Simulation summary

* Y2O2Se (space group #164), -2% uniaxial strain along [11-20]: DFT (r2SCAN) (remark: without LO-TO splitting) highest Γ-point phonon frequency 466 1/cm